Simulation summary

compound & space group & case & method & remark & result & lab value \\
\hline
gaseous In(SiMe3)Cl2 & - & name: dichloro(trimethylsilyl)indium & ωB97M-V without VV10//ωB97X-D3(BJ) & - & dipole moment 5.88 D & - \\
CpH adsorbed on Ni/Si-terminated NiSi(111) & - & - & rev-vdW-DF2 & this method missed its lab check on binding energies & Gibbs adsorption energy within the harmonic approximation at 200 °C and 10 Pa -0.51 eV; Gibbs adsorption energy within the harmonic approximation at 300 °C and 10 Pa -0.21 eV; Gibbs adsorption energy within the harmonic approximation at 400 °C and 10 Pa 0.09 eV & - \\
β-Si3N4(0001) (6.0 NH2/nm², 6.0 NH/nm²) & - & C atom (in C5H13O2Si; bonded to 2 H and 2 C) of the adsorbed product of the step N-H* + Si(nPr)(OMe)3 → N-Si(nPr)(OMe)2* + MeOH, surface coverage 0.67 nm⁻² & r²SCAN on r²SCAN+rVV10 geometries & the product may have lower forms & ground-state q_Bader(C) 0.04 e; Bader charge on core-ionised C, counting the hole's positive charge -1.07 e; adsorbate's uptake of Bader electrons in response to core ionisation (overstates the charge transfer) 0.08 & - \\
HfF4(100) & - & reaction Hf* + 4 F* + 2 CH4(g) → Hf vacancy + HfF2(CH3)2(g) + 2 HF(g) at a top Hf atom (originally bonded to 6 F), cell area 1.52 nm² & rev-vdW-DF2//r²SCAN+rVV10 & r2SCAN+rVV10 missed its lab check on which materials etch & net reaction energy per atom removed 7.26 eV & - \\
wurtzite-structure AlN containing 8.33 at.% indium and 8.33 at.% lutetium relative to total cations & - & zero pressure, one Al40In4Lu4N48 SQS & HSE06 hybrid DFT & not checked against measurements & unit-cell edge length a 3.192 Å; lattice parameter c 5.076 Å & - \\
silyl-transfer reaction IrCl(CO)3 + Si2H6 → Ir(SiH3)(CO)3 + SiH3Cl in the gas phase & - & - & ωB97X-D3(BJ) & - & entropy change of the reaction at 298 K and 1 bar 8.5 J/(mol K); zero-point vibrational energy contribution to the heat of reaction 1.9 kJ/mol & - \\
wurtzite CdS & P63mc & F on S's site & HSE06 + a hydrogenic model with r²SCAN's band mass & this method missed its lab check & (1+/0) charge transition level above the VBM 2.20 eV; (1+/0) charge transition level below the CBM 0.03 eV & CdS (P63mc): defect level below the conduction band 35.1 meV, or 0.0351 eV (for F, donor, S site) \\
Al(C2H5)2Cl adsorbed on Al-terminated γ-TiAl(110) & - & - & rev-vdW-DF2 & this method missed its lab check on binding energies; some starts fell apart, so it may be short-lived & Gibbs adsorption energy within the harmonic approximation at 200 °C and 10 Pa -0.08 eV; Gibbs adsorption energy within the harmonic approximation at 300 °C and 10 Pa 0.21 eV; Gibbs adsorption energy within the harmonic approximation at 400 °C and 10 Pa 0.49 eV & - \\
transition state of the gas-phase reaction RuO4 + SiF(OH)(OSiH3)2 → RuO3(OSiF(OSiH3)2)(OH) & - & singlet path; second reactant: a molecular model of a silanol beside a fluoride; surface modeled: silica & ωB97X-D3(BJ) & - & distance between the H and O atoms of the bond being broken 1.34 Å; MBO of the breaking H–O bond 0.29; interatomic distance R(Ru-O) of the incipient bond 2.23 Å; Mayer bond order (MBO) of the Ru–O bond being formed 0.48; interatomic distance R(H-O) of the incipient bond 1.11 Å; Mayer bond order (MBO) of the H–O bond being formed 0.64 & - \\
GaN & - & B in an interstitial position, net charge +3 per defect, number density 1 x 10^20/cm^3, scattering by free charge carriers excluded & HSE06 (partly with r²SCAN force constants) + T-matrix and Boltzmann transport & the same calculation in r2SCAN missed its lab check on dopants that give free carriers; the defect's scattering is probably a little low; from a small supercell, whose images affect the defect strongly & ⟨τ_ph-def⁻¹⟩ at 1 THz 0.49 ns⁻¹; ⟨τ_ph-def⁻¹⟩ at 1.5 THz 4.9 ns⁻¹; ⟨τ_ph-def⁻¹⟩ at 2 THz 79 ns⁻¹; ⟨τ_ph-def⁻¹⟩ at 3 THz 100 ns⁻¹; ⟨τ_ph-def⁻¹⟩ at 4 THz 93 ns⁻¹; ⟨τ_ph-def⁻¹⟩ at 6 THz 130 ns⁻¹ & - \\
rupture of the silicon–carbon bond of the low-k organosilicate model compound SiF3-CH3 by the OH⁻ anion in an aqueous medium & - & microsolvated by 2 extra waters, 1 mol/L etchant, associative route & DLPNO-CCSD(T)/CBS//B3LYP-D4 plus ωB97M-V/SMD solvation & this method missed its lab check; the change with temperature is unreliable & log10 of the pseudo-first-order Eyring rate constant per bond in s⁻¹ at 80 °C and 1 mol/L etchant -9.6 & - \\
AlN, layered hexagonal, buckling suppressed by constraint, Lu dopant on 16.7% of cation sites & - & ε_xx = ε_yy = 0% referred to the wurtzite phase's (0001) plane, one SQS realization, Al40Lu8N48 & r2SCAN meta-GGA & not checked against measurements & unit-cell edge length a 3.211 Å; lattice parameter c 4.585 Å & - \\
interstitial N at the coincidence interface of Al3Sc(111) with Ti(0001) & - & one solute atom per 0.87 nm², matched at 1:4 surface cells, rotated by 0°, Ti strained by -1.6% and -1.6% & r2SCAN meta-GGA & this method missed its lab check; an idealized interface, with no sites tried inside the Ti; a lower, rearranged form isn't counted; the conductor would break within itself first & Rice-Wang change in cleavage work per impurity atom (negative when embrittling), impurity left on the Ti side of the cleaved interface -0.61 eV; W_sep(segregated) − W_sep(clean), solute on the Ti free surface -0.11 J/m^2 & - \\
AlB2-type LuB2 & P6/mmm & r2SCAN structure & PBEsol + Boltzmann transport with a constant mean free path & not checked against measurements & orbital magnetoresistance with the field perpendicular to the current (three-axis average, field × mean free path = 100 T nm) 0.31 %; orbital magnetoresistance with the field perpendicular to the current (three-axis average, field × mean free path = 1000 T nm) 17 %; orbital Δρ/ρ (B ∥ I, three-axis average, Bℓ = 100 T nm) 0.15 %; orbital Δρ/ρ (B ∥ I, three-axis average, Bℓ = 1000 T nm) 8.2 % & - \\
diamond cubic Si & Fd-3m & Mg on Si's site, charge -1, spin 1/2, about C3v symmetry, nucleus: Si with 3 Si at 2.32 to 2.33 Å and 1 Mg at 2.66 Å, with the most spin & HSE06 hybrid DFT & - & local spin population from Voronoi analysis 0.397 electrons; N_s↑ − N_s↓ in the atom's PAW sphere 0.013 electrons; p-orbital spin population in the atom's PAW sphere 0.155 electrons; d contribution to the site's PAW-sphere spin magnetisation 0.001 electrons & - \\
cyclic adsorbate cyclo[CH2CH2CH2CH2CH2CH2CH2CH] on a Cu(111) slab & - & - & optB88-vdW//rev-vdW-DF2 & the same calculation in rev-vdW-DF2 missed its lab check & formation energy relative to CH4(g) and H2(g) 5.97 eV & - \\
hydroxylated (-111)-oriented monoclinic HfO2 surface with 2.3 × 10¹⁴ terminal and 2.3 × 10¹⁴ bridging OH per cm² & - & band of the O-H stretch of OH bonded to two Hf (one mode per cell) at the reacting site after the step O-H* + SiMe3(NMe2) → O-SiMe3* + HNMe2, simulation cell of 1.3 nm² & r²SCAN+rVV10 & the product may have lower forms & d_avg of the bonds involved in the stretching mode 0.965 Å; bond-parallel Cartesian force constant k_∥ between the two bonded atoms 47.8 eV/Å² & - \\
rock-salt Al0.67Sc0.33N doped with 2.08 at.% Gd (cation basis) & - & zero pressure, one Al31Sc16GdN48 SQS & DFT (PBEsol) & the same calculation in r2SCAN+rVV10 missed its lab check & energy referenced to the wurtzite polymorph 49.8 meV per formula unit & - \\
tetragonal Mo5Si3 (100) & I4/mcm & outer planes as cut: Mo2/Mo2Si2/Mo2/Si2 at depths of 0.0/0.7/1.5/2.4 Å, axes: 9.7 × 9.7 × 4.9 Å & RPBE//rev-vdW-DF2 & not checked against measurements & γ_surf (at mid-range chemical potentials) 2.64 J/m^2 & - \\
amorphous InGaO_x (In/Ga = 2/1) & - & O atom (bonded to 2 In and 1 Ga at 1.94 to 2.16 Å), melt-quench model no. 1, without defects & LAK on r²SCAN geometries & such values missed their lab check; a learned potential made the glass & electric quadrupole coupling constant C_Q of the O-17 nucleus 4.17 MHz & - \\
gas-phase dissociation TiEtCl → TiCl + C2H5 & - & - & r²SCAN-D4//ωB97X-D3(BJ) & not checked against measurements & 0 K bond dissociation energy 2.42 eV & - \\
the gas-phase dissociative ionization e⁻ + MoO2FCl → MoO2Cl⁺ + F + 2 e⁻ & - & - & B2GP-PLYP-D3(BJ)//ωB97X-D3(BJ) & not checked against measurements & reaction threshold energy from thermochemistry at 0 K 14.70 eV & - \\
a-SiO2 with OH:Si = 1:6 (Si36O75H6 cell) & - & reaction Si-O + NH3 → Si-NH2 + H-O of one molecule with one Si-O bond, a single typical 1.61 Å bond between the attacked Si (bound to 4 O) and the leaving O (bound to 2 Si, bond angle 156°) & transition-state theory on r²SCAN+rVV10 & not checked against measurements; the glass is a bond-switching model; may be several orders of magnitude too high; no tunnelling or back reaction & log10(k/s⁻¹) at 25 °C, with the molecule already next to the bond -18.2; log10 of the number of reactions per bond per second at 25 °C when equilibrated with the gas at 1 bar -20.2 & - \\
decomposition of surface-bound Ru(CH3NC(CH3)NCH2) to adsorbed Ru and adsorbed CH3NC(CH3)NCH2 on ruthenium (10-15) & - & - & rev-vdW-DF2 & this method missed its lab check; the barrier may be too low, as DFT didn't follow the whole path & activation energy from the adsorbed reactant 0.68 eV & - \\
the second transition state in the aqueous cleavage of the Si-C bond of Si(OH)3-C≡CH (a cluster model of a low-k film, as made or after a plasma) by OH⁻ & - & 3 further explicit waters, etchant at 1 mol/L, associative path; at this point: Si-C breaks and H transfer & B3LYP-D4/C-PCM & - & Si–C(leaving group) distance 2.584 Å; imaginary frequency (absolute value) 181 cm⁻¹ & - \\
3R-MoS2 & - & B in an interstitial position & DD-RSH-CAM & a lower state may be missing; a charge may not be stable; this method missed its lab check on levels & ZPL energy for electron capture by the 0 charge state 0.80 eV; relaxation energy for electron capture in charge state 0 0.05 eV; PL band maximum ħω_max for radiative capture of a CBM electron in charge state 0 0.75 eV; emission FWHM at 300 K for electron capture in charge state 0 0.12 eV & - \\
single-silanol-terminated (101) surface of α-cristobalite SiO2 with a hydroxyl density of 4.9 nm⁻² & - & etch step (*O)3SnF + HF(g) + H2O(g) → (*O)2SnF2···*OH + H2O(g) (HF adding across the Sn-O back bond, with H2O as the proton's relay; Sn in place of the reacting Si atom), in-plane cell area of 1.63 nm² & r²SCAN+rVV10 & - & Δμ per cell along the outward normal (final minus initial surface, any gaseous product removed) -0.18 e Å & - \\
pair of neutral Zr and Tc atoms in vacuum & - & lowest electronic state found, interaction energy divided by the bare nuclear Coulomb repulsion & scalar-relativistic r²SCAN & not checked against measurements; r2SCAN's free Zr atom has a configuration that isn't the lowest in CCSD(T); r2SCAN's free Tc atom has a configuration that isn't the lowest in CCSD(T) & screening function of the repulsive pair potential at 1 Å 0.00724; screening function of the repulsive pair potential at 1.1 Å 0.00470; screening function of the repulsive pair potential at 1.2 Å 0.00298; screening function of the repulsive pair potential at 1.3 Å 0.00181; screening function of the repulsive pair potential at 1.4 Å 0.000999; screening function of the repulsive pair potential at 1.5 Å 0.000454 & - \\
B-O bond-breaking reaction of water with the borosilicate glass model B(OH)F-OSi(OH)3 in aqueous solution (aided by H3PO4) & - & microsolvated by 3 extra waters, 1 mol/L etchant, associative route & ωB97M-V/SMD//B3LYP-D4 & this method missed its lab check; in ωB97M-V/SMD it lies below a neighboring minimum, so is no barrier from that side & Gibbs free energy of the second transition state (H transfer) relative to the separated reactants at 25 °C 8.1 kJ/mol & - \\
gaseous Al(CF3)3⁺ & - & doublet, in loosely held pieces, cation of: tris(trifluoromethyl)aluminium & ωB97X-D3(BJ) & - & q_Hirshfeld(Al) 0.53 e; unpaired spin population on aluminum from Hirshfeld analysis 0.01 & - \\
gaseous CrCp2 & - & name: bis(cyclopentadienyl)chromium & ωB97X-D3(BJ) & - & minimum Cr–C distance between central atom and ligand 2.126 Å; max. central atom-ligand distance d(Cr-C) 2.212 Å; θ(Cp-Cr-Cp) 180 deg & - \\
InGaZnO4 in the amorphous state & - & O atom (bonded to 1 In, 1 Ga and 1 Zn; 3.39 Å from the defect) at interstitial H (charge -1; as a hydroxyl; nearest metals In at 2.6 Å, Zn at 2.6 Å, Ga at 2.7 Å, In at 2.7 Å and In at 2.7 Å) & LAK on r²SCAN geometries & such values missed their lab check; a learned potential made the glass; metals trap two of the electrons, and in HSE06 such forms are almost never as stable as charge +1 & electric quadrupole coupling constant C_Q of the O-17 nucleus 4.68 MHz & - \\